Calculated properties

| Formula | Method | Remark | Result |
|---|---|---|---|
| one Ag adatom on freestanding intact graphene with the in-plane lattice expanded by 2% biaxially | rev-vdW-DF2 on r²SCAN+rVV10 geometries | not checked against measurements | Eb for penetration through the sheet, from the landing site 10.70 eV |
| one Sn atom on free-standing pristine monolayer h-BN | rev-vdW-DF2 on r²SCAN+rVV10 geometries | not checked against measurements; assumes that the spin changes freely | Eb for penetration through the sheet, from the landing site 8.40 eV |
| single Y atom on freestanding 1T-PtS2 monolayer with one S vacancy in the top S layer | rev-vdW-DF2 on r²SCAN+rVV10 geometries | not checked against measurements; a trap on the path costs more to leave; from below, a trap on the path costs more to leave | activation energy for passing through the sheet from above, starting from the landing site 1.47 eV; energy barrier for penetration through the sheet from below, measured from the landing site 0.94 eV |
| single Sc atom on S-deficient freestanding monolayer 1H-NbS2, one S atom removed from the top surface | rev-vdW-DF2 | not checked against measurements | activation energy for passing through the sheet from above, starting from the landing site 2.49 eV; energy barrier for penetration through the sheet from below, measured from the landing site 2.49 eV |
| isolated Ga atom on a suspended pristine 1H-WSe2 monolayer | rev-vdW-DF2 on r²SCAN+rVV10 geometries | not checked against measurements | Eb for penetration through the sheet, from the landing site 3.72 eV |
| Sb adatom on free-standing 1H-WSe2 monolayer with a W monovacancy | r²SCAN+rVV10 | not checked against measurements; a trap on the path costs more to leave; from below, a trap on the path costs more to leave; assumes that the spin changes freely; leaving the opening costs more | activation energy for passing through the sheet from above, starting from the landing site 1.21 eV; energy barrier for penetration through the sheet from below, measured from the landing site 1.21 eV |
| Zn adatom on a free-standing 1H-MoSe2 monolayer with two neighbouring V_Se2 column vacancies, top and bottom Se missing in each | RPBE on r²SCAN+rVV10 geometries | not checked against measurements; assumes that the spin changes freely; leaving the opening costs more | Eb for penetration through the sheet, from the landing site 0.64 eV |
| Pt (single atom) / pristine free-standing graphene | rev-vdW-DF2 on r²SCAN+rVV10 geometries | not checked against measurements | Eb for penetration through the sheet, from the landing site 8.66 eV |
| single tantalum adatom on suspended monolayer SnS2 (1T polytype) without defects | RPBE on r²SCAN+rVV10 geometries | not checked against measurements; may not be converged; a trap on the path costs more to leave | Eb for penetration through the sheet, from the landing site 1.83 eV |
| single Cr atom on S-deficient freestanding monolayer 1H-TaS2, one S atom removed from the top surface | rev-vdW-DF2 | not checked against measurements; a trap on the path costs more to leave; assumes that the spin changes freely | activation energy for passing through the sheet from above, starting from the landing site 1.93 eV; energy barrier for penetration through the sheet from below, measured from the landing site 2.27 eV |
| isolated Re atom on a suspended pristine 1H-MoSe2 monolayer | HSE06+rVV10 on r²SCAN+rVV10 geometries | not checked against measurements; a trap on the path costs more to leave | Eb for penetration through the sheet, from the landing site 0.05 eV |
| one Rh atom on a free-standing 1H-NbS2 monolayer with a top-bottom S vacancy pair at the closest possible separation | RPBE on rev-vdW-DF2 geometries | not checked against measurements | Eb for penetration through the sheet, from the landing site 1.76 eV |
| one Cu atom on a free-standing 1H-MoSe2 monolayer with a top-bottom Se vacancy pair at the closest possible separation | RPBE on r²SCAN+rVV10 geometries | not checked against measurements | Eb for penetration through the sheet, from the landing site 2.36 eV |
| Cs adatom on free-standing monovacancy graphene (one C atom missing) | r²SCAN+rVV10 | not checked against measurements | Eb for penetration through the sheet, from the landing site 10.75 eV |
| single Au atom on freestanding graphene containing a C monovacancy at 4% biaxial tension | HSE06+rVV10 on r²SCAN+rVV10 geometries | not checked against measurements; leaving the opening costs more | Eb for penetration through the sheet, from the landing site 1.14 eV |
| one Cs atom on free-standing pristine monolayer 1T-PtSe2 | rev-vdW-DF2 on r²SCAN+rVV10 geometries | not checked against measurements; may not be converged | Eb for penetration through the sheet, from the landing site 5.63 eV |
| single Zn atom on freestanding graphene with a divacancy whose 4 edge carbons each bind a single H | HSE06+rVV10 on r²SCAN+rVV10 geometries | not checked against measurements | Eb for penetration through the sheet, from the landing site 2.76 eV |
| W adatom on a free-standing 1H-MoSe2 monolayer with two neighbouring V_Se2 column vacancies, top and bottom Se missing in each | HSE06+rVV10 on r²SCAN+rVV10 geometries | not checked against measurements; a trap on the path costs more to leave; leaving the opening costs more | Eb for penetration through the sheet, from the landing site 0.83 eV |
| one Al atom on free-standing monolayer h-BN with a four-atom hole (one N and its three neighbours) whose 6 rim atoms are replaced by O | RPBE on r²SCAN+rVV10 geometries | not checked against measurements | Eb for penetration through the sheet, from the landing site 0.84 eV |
| single Ca atom on unsupported 1H-phase WS2 monolayer with a W vacancy and three of the S atoms bonded to it also missing, cut from the upper face | rev-vdW-DF2 on r²SCAN+rVV10 geometries | not checked against measurements; leaving the opening costs more | activation energy for passing through the sheet from above, starting from the landing site 1.18 eV; energy barrier for penetration through the sheet from below, measured from the landing site 1.03 eV |
| single Y atom on a suspended 1T-PtSe2 monolayer containing a single Pt vacancy | RPBE on r²SCAN+rVV10 geometries | not checked against measurements; may not be converged; the atom pulls one of the sheet's from its place; a trap on the path costs more to leave; leaving the opening costs more | activation energy for passing through the sheet from above, starting from the landing site 3.78 eV; energy barrier for penetration through the sheet from below, measured from the landing site 1.17 eV |
| single K atom on unsupported 1H-phase MoS2 monolayer with a Mo vacancy and three of the S atoms bonded to it also missing, cut from the upper face | HSE06+rVV10 on r²SCAN+rVV10 geometries | not checked against measurements | activation energy for passing through the sheet from above, starting from the landing site 3.23 eV; energy barrier for penetration through the sheet from below, measured from the landing site 3.23 eV |
| Ga adatom on suspended graphene with a double vacancy in which 4 of the edge carbons are substituted by O | rev-vdW-DF2 on r²SCAN+rVV10 geometries | not checked against measurements | Eb for penetration through the sheet, from the landing site 1.93 eV |
| one Na atom on free-standing graphene with a four-atom hole (one C and its three neighbours) whose 6 rim atoms each carry one H | r²SCAN+rVV10 | not checked against measurements | Eb for penetration through the sheet, from the landing site 0.64 eV |
| one Mn atom on free-standing graphene with a Stone-Wales defect | r²SCAN+rVV10 | not checked against measurements; assumes that the spin changes freely | Eb for penetration through the sheet, from the landing site 3.49 eV |
| one Mg atom on free-standing graphene with a single C vacancy whose 3 rim atoms are replaced by N | r²SCAN+rVV10 | not checked against measurements; leaving the opening costs more | Eb for penetration through the sheet, from the landing site 2.06 eV |
| one Mg atom on free-standing pristine monolayer 1T-TiS2 | r²SCAN+rVV10 | not checked against measurements | Eb for penetration through the sheet, from the landing site 3.04 eV |
| one Ti atom on free-standing graphene with a Stone-Wales defect | rev-vdW-DF2 on r²SCAN+rVV10 geometries | not checked against measurements | Eb for penetration through the sheet, from the landing site 3.24 eV |
| Hf adatom on free-standing monovacancy graphene (one C atom missing) | rev-vdW-DF2 on r²SCAN+rVV10 geometries | not checked against measurements; leaving the opening costs more | Eb for penetration through the sheet, from the landing site 5.14 eV |
| In adatom on free-standing monovacancy graphene (one C atom missing) | HSE06+rVV10 on r²SCAN+rVV10 geometries | not checked against measurements | Eb for penetration through the sheet, from the landing site 3.73 eV |
| one Sr atom on free-standing graphene with a four-atom hole (one C and its three neighbours) | HSE06+rVV10 on r²SCAN+rVV10 geometries | not checked against measurements; leaving the opening costs more | Eb for penetration through the sheet, from the landing site 2.14 eV |
| one Ru atom on a free-standing 1H-MoSe2 monolayer with a top-bottom Se vacancy pair at the closest possible separation | RPBE on r²SCAN+rVV10 geometries | not checked against measurements; leaving the opening costs more | Eb for penetration through the sheet, from the landing site 1.47 eV |